First-principles data

Crystal  Theory  Valence offset (film less substrate) [eV]  Conduction offset (film less substrate) [eV]
perovskite YScO3(001)/cubic Ba2MgWO6(110) interface  r²SCAN+rVV10 with HSE06 band edges  0.270  2.28
rock-salt MgO(100)/kesterite Cu2ZnGeTe4(001) interface  r²SCAN+rVV10 with HSE06 band edges  -2.50  3.80